1. Zn2SiO4 [Pbam]: GGA-PBEsol E<sub>f</sub> -1.98 eV/atom; vs lab value: Zn2SiO4 (willemite, R-3): formation enthalpy -1644 kJ/mol (298 K)
2. Zr<sub>2</sub>InC MAX phase [P6<sub>3</sub>/mmc], neutral antisite zirconium on the indium sublattice (Zr<sub>In</sub>), 32 atoms per supercell, pure elements as reference: r²SCAN energy of formation 1.57 eV
3. MoSTe [P3m1], 2D sheet, 4-layer stack: DFT-LDA calculated band gap E<sub>g</sub> 0.00 eV
4. AuZn [P6<sub>3</sub>/mmc]: GGA-PBEsol calculated band gap E<sub>g</sub> 0.00 eV; vs lab value: AuZn (CsCl type, Pm-3m): band gap 0 eV (a metal, no gap)
5. Fe<sub>2</sub>CoNi<sub>2</sub> [I4mm], (110) surface plane, film 5.2 angstroms in thickness: GGA-PBEsol magnetization M 1.75 Bohr magnetons per atom
6. ZrSnS<sub>4</sub> [Imma]: PET-MAD-S 1.6 (machine-learned potential) cell volume per atom 24.0 Å3/atom
7. Cu<sub>2</sub>InAlSe<sub>4</sub> [P-3m1], (11-20) surface plane, film 5.9 angstroms in thickness: GGA-PBE ionization energy 5.49 eV
8. Pt<sub>5</sub>AgCu<sub>3</sub>Al<sub>3</sub> [P2/m], substitutional gold on the platinum site (Au<sub>Pt</sub>) (next to 2 Ag, 4 Al, 4 Cu and 2 Pt), x_Au = 20%: SCAN mean density of states in a window of roughly ±0.4 eV centred on E<sub>F</sub> 0.261 states/eV per atom
9. Nb<sub>4</sub>ZnAg<sub>2</sub>Al<sub>6</sub>Si<sub>3</sub> [Pmm2]: PW91 (remark: doubtful: it includes the strain energy of another functional's geometry) mixing enthalpy with respect to Pmm2 Nb<sub>4</sub>Zn<sub>3</sub>Al<sub>6</sub>Si<sub>3</sub> and Pmm2 Nb<sub>4</sub>Ag<sub>3</sub>Al<sub>6</sub>Si<sub>3</sub> -24.17 meV per atom
10. TaWMo [Fmm2], (100) surface plane, film 8.0 angstroms in thickness: GGA-PBE specific surface energy 3.45 J/m²
11. Cu (copper): GGA-PBEsol mean density of states in a window of roughly ±0.4 eV centred on E<sub>F</sub> 0.326 states/eV per atom, polarization-averaged intraband plasma energy 9.105 eV, ρ<sub>0λ</sub> averaged over transport directions 6.544 10⁻¹⁶ Ω m²; vs lab value: plasma energy 9.3 eV (bulk, Drude parameter)
12. Si<sub>2</sub>GeSn [R3m], (11-20) surface plane, H-terminated 8.3 Å slab: MS2 CBM depth below vacuum 3.30 eV
13. TiSiO4 [I41md]: revPBE electron effective mass 1.99 m0
14. Ta<sub>2</sub>Si (ditantalum silicide) [I4/mcm], (101) surface plane, film 5.8 angstroms in thickness: GGA-PBE WF 4.02 eV
15. rhombohedral GeBiSbTe4 [R3m, no. 160], isolated sheet, 1 layer thick: r²SCAN+rVV10 (remark: doubtful) CBM depth below vacuum 4.24 eV
16. HfSeTe, 2D sheet: HSE ionization energy 4.78 eV
17. CoCu<sub>2</sub> [Fm-3m], (311) surface plane, film 6.6 angstroms in thickness: GGA-PBEsol mean density of states in a window of roughly ±0.2 eV centred on E<sub>F</sub> 0.866 states/eV per atom, spin polarisation of the electronic states near the Fermi level -61.98 %, largest on-site spin moment 1.717 μB
18. TiO<sub>2</sub> (titanium dioxide) [Pnma], (010) surface plane, film 7.5 angstroms in thickness: GGA-PBEsol mean distance to the closest neighbouring atom 1.810 Å, film thickness measured between the outermost atomic centers 6.015 Å, shortest interatomic distance 1.805 Å
19. Sc<sub>2</sub>Ni<sub>2</sub>Sn [P4/mbm], neutral tin-site vacancy (V<sub>Sn</sub>), 30-site supercell: GGA-PBEsol mean outward relaxation of the nearest neighbours around the defect 0.008 Å, largest displacement magnitude among host-lattice atoms 0.134 Å
20. Sc<sub>2</sub>Ge<sub>2</sub>S<sub>5</sub> [P-3m1], 2D sheet, 2-layer stack: rev-vdW-DF2 ionization energy 6.19 eV
21. Ti<sub>4</sub>CoAlN<sub>2</sub> [P-6m2]: PET-OMat-S (machine-learned potential) bulk modulus B<sub>0</sub> 164 GPa
22. ZrSSe [P3m1], 2D sheet, 1 ML: rev-vdW-DF2 harmonic mean of the directional hole effective masses 0.201 m0
23. YSc4Al3N8 [Pm]: SevenNet-l3i5 (machine-learned potential) cell volume per atom 10.9 Å3/atom
24. LaGaSb<sub>2</sub> [C222<sub>1</sub>], (110) surface plane, film 12.8 angstroms in thickness: GGA-PBEsol calculated band gap E<sub>g</sub> 0.00 eV
25. CoSn<sub>2</sub> (cobalt distannide) [I4/mcm], neutral cobalt-site vacancy (V<sub>Co</sub>), 24-site supercell: GGA-PBE mean density of states in a window of roughly ±0.4 eV centred on E<sub>F</sub> 0.609 states/eV per atom, spin polarisation of the electronic states near the Fermi level -3.64 %, total spin moment per cell 1.132 μB, largest on-site spin moment 0.339 μB
26. NaLiTa<sub>2</sub>O<sub>6</sub> [R3]: GGA-PBEsol electron effective mass 2.43 m0
27. CaSO4 [F-43m]: GGA-PBE lattice parameter a 8.535 Å
28. MgSiO3 [C2/m], N substituting for O (site 2 of 3), 1 in 18: DFT-LDA lattice parameter a 12.38 Å, unit-cell parameter b 2.878 Å, c 5.618 Å, mean distance between the dopant and the closest atom 1.687 Å, relative change in mean atomic volume 1.122 %
29. TaSi2, (001) film, about 9 Å thick, with Zr for the outermost Ta: GGA-PBE mean distance to the closest neighbouring atom 2.584 Å, height difference Δz between the highest and lowest atoms 6.882 Å, nearest-neighbour distance from a substitution site to the rest of the slab 2.711 Å
30. SnGeSi<sub>6</sub>O<sub>16</sub> [C2/m]: PBE+D3(BJ) electron effective mass 0.40 m0
31. SnSiO<sub>4</sub> [P-42<sub>1</sub>m], (001) surface plane, film 11.9 angstroms in thickness: vdW-DF-cx CBM depth below vacuum 5.24 eV
32. CoFe [R-3m], (11-20) surface plane, film 7.6 angstroms in thickness: GGA-PBE specific surface energy 2.38 J/m²